1. thermal ALD of Rh on Rh(100) from Rh(C2H4)2Cp, then O3, doses: 10 Pa for 2 s then 100 Pa for 10 s, with 5 s purges: a mean-field microkinetic model on r2SCAN+rVV10//rev-vdW-DF2 (worse than guessing on published processes) (remark: this model missed its lab check; the precursor already loosens a ligand as it lands; the model has no sink for the precursor's carbon, so any that stays limits growth; saturation is unsure, as dense layers rebuild the surface; self-limited growth) net Rh atom uptake per ALD cycle at 200 °C 2.0 atoms/nm², net Rh atom uptake per ALD cycle at 300 °C 1.9 atoms/nm², net Rh atom uptake per ALD cycle at 400 °C 2.1 atoms/nm²